Calculated properties

formula	case	theory	remark	shortest Ti–I bond [Å]	Ti-I bond length (max) [Å]	Ti–O bond length to the surface [Å]	length of the shortest bond from titanium to surface iridium [Å]	longest Ti–Ir bond length to the surface [Å]	z − z(top heavy atom of the adsorbate-free surface) [Å]
0.25 ML O(fcc)/Ir(111)-(2×2)	Ti atom (bonded to 4 I, and to O and 2 Ir of the surface) of intact adsorbed TiI4, adsorbed at a surface density of 0.98 × 10¹⁴ per cm²	r2SCAN+rVV10	at best metastable, as a reacted form is lower; a bond of the surface opens	2.67	2.97	1.73	2.83	2.84	1.2